With EV93, we obtain for Hf2NbS3Te3 [P3m1] (-3% biaxial strain in the (0001) plane) a N(E) within ~0.2 eV of E_F of 0.503 states/eV per atom. With vdW-DF-cx, we obtain for NbS2 [R3m] a N(E) within ~0.2 eV of E_F of 0.668 states/eV per atom.